First-principles data

Formula, System, Theory, Remark, Result
α-cristobalite SiO2(101) surface with 2.4 OSi(CH3)3 and 2.4 OH groups per nm², "C atom (in C5H2F6O2; bonded to 2 C and O) of reacted hexafluoroacetylacetone (enol) (turned into C6H5F6O2 (with CH3 from the slab, on Si)), θ = 0.61 nm⁻²", r²SCAN+rVV10, one of several forms of this termination; other products may be lower, minimum C–C bond length 1.34 Å; maximum bond distance r_max(C–C) 1.51 Å; bond distance R(C–O) 1.34 Å; perpendicular height above the outermost heavy atom of the adsorbate-free substrate 1.9 Å
"hydroxylated monoclinic HfO2(-111), with 2.3 terminal OH and 2.3 bridging OH per nm²", "C atom (in C7H9Ru; bonded to 3 C and Ru) of the adsorbed product of the step O-H* + Ru(EtCp)(dmpd) → O-Ru(EtCp)* + Hdmpd (dmpd = 2,4-dimethylpentadienyl), coverage 0.76 per nm²", r²SCAN+rVV10, the product may have lower forms, minimum C–C bond length 1.43 Å; maximum bond distance r_max(C–C) 1.50 Å; bond distance R(C–Ru) 2.14 Å; perpendicular height above the outermost heavy atom of the adsorbate-free substrate 2.3 Å
clean (111) surface of iridium, "C atom (in C14H17Ru; bonded to 3 C, and to Ir of the surface) of reacted Ru(EtCp)2 (split into C14H17Ru (on Ir) and H (on Ir)), θ = 0.98 nm⁻²", r²SCAN+rVV10, other products may be lower, minimum C–C bond length 1.44 Å; maximum bond distance r_max(C–C) 1.52 Å; distance from adsorbate C to the bonded surface Ir atom 2.21 Å; perpendicular height above the outermost heavy atom of the adsorbate-free substrate 2.2 Å